Task: estimate the ωB97X-D3(BJ) result for gaseous SiCl3(OPh)⁺ (doublet, cation of: trichloro(phenoxy)silane).
Answer: ∠(Cl–Si–O)_max 107 °